Task: estimate the r2SCAN+rVV10 result for a MnCo<sub>5</sub>Ga<sub>6</sub>(001) slab [Immm] (18.0 Å thick film).
Answer: density of electronic states g(E) within roughly 0.2 eV on either side of the Fermi level 0.399 states/eV per atom, spin polarization ratio near the Fermi energy 3.07 % and maximum local spin moment 3.512 μ_B